r2SCAN on HSE06 geometries predicts that a missing indium atom (v_In) in GaInO4Zn (space group P2/m) (Ga and Zn ordered in rows, charge 0, spin 1/2, on the In site with 6 O at a mean 2.19 Å, about C1 symmetry, nucleus: In with 6 O at 2.08 to 2.41 Å, 2.41 Å from the atom with the most spin) (remark: the state is in doubt) has a ¹¹⁵In nuclear quadrupole coupling constant of 216 MHz and a ∫(ρ↑ − ρ↓) dV over the atom's Voronoi cell of -0.002 electrons. RPBE-D3//r2SCAN+rVV10 predicts that Zr(OiPr)4 adsorbed on α-cristobalite SiO2(101) with 4.9 single silanols per nm² (non-dissociative adsorption, θ = 0.61 nm⁻²) (remark: the same calculation in r2SCAN+rVV10 missed its lab check; counts from the monomer, though the vapour can be largely dimers; at best metastable, as a reacted form is lower in r2SCAN+rVV10) has an adsorption energy, negative when adsorption is favourable of -1.37 eV. r2SCAN on r2SCAN+rVV10 geometries gives reacted SiMe3(OMe) (split into C3H9Si (on O) and CH3O (on Hf)) on hydroxylated monoclinic HfO2(-111) surface (2.3 terminal OH/nm², 2.3 bridging OH/nm²) (surface concentration Γ = 0.76 nm⁻²) (remark: other products may be lower) a ΔE_vac (adsorbate-covered minus adsorbate-free surface) of -0.54 eV.